Task: estimate the r2SCAN result for VMo2C2 [R-3m].
Answer: E$_{f}$ -0.25 eV/atom

Task: estimate the r2SCAN result for orthorhombic AlMnYS$_{4}$ [Imma].
Answer: E$_{f}$ -1.56 eV/atom

Task: estimate the r2SCAN+rVV10 result for rhombohedral PaRbAs$_{2}$ [R$\bar{3}$m].
Answer: E$_{f}$ -0.98 eV/atom

Task: estimate the r2SCAN result for V5W2Ir [I4/mmm].
Answer: E$_{f}$ -0.29 eV/atom